{"compound": "TiSi2", "space_group": "Fddd", "system": "F bound to the Si vacancy, F next to 2 Ti and 1 Si", "method": "r²SCAN", "Bader charge on F [e]": -0.80, "fluorine atomic volume V from Bader partitioning [Å3]": 10.6}
{"compound": "Pt", "space_group": "Fm-3m", "system": "one fluorine atom captured by a single vacancy, F next to 12 Pt", "method": "r²SCAN", "remark": "run without spin, though r2SCAN would give the crystal moments", "Bader charge on F [e]": -0.67, "fluorine atomic volume V from Bader partitioning [Å3]": 9.5}